DFT results

zincblende indium phosphide (F-43m), In on the P site (InP), charge +1, spin 3/2, about Td symmetry, nucleus: P with 4 In at 2.54 to 2.56 Å, 4.24 Å from the atom with the most spin, mean of 12 alike by DD-PBE0 on HSE06 geometries (remark: the isotropic part lacks core polarization) → ³¹P isotropic hyperfine interaction a_iso 19.5 MHz, dipolar ³¹P hyperfine coupling T (A∥ = A_iso + 2T) 7.48 MHz
zincblende gallium phosphide, Zn–Mg complex (ZnGa–MgGa), charge -1, spin 1/2, about Cs symmetry, nucleus: P with 3 Ga at 2.34 to 2.36 Å and 1 Zn at 2.40 Å, 3.68 Å from the atom with the most spin by HSE06 (remark: probably depends on the cell's size; the isotropic part lacks core polarization) → ³¹P isotropic hyperfine interaction a_iso 90.1 MHz, dipolar ³¹P hyperfine coupling T (A∥ = A_iso + 2T) 55.4 MHz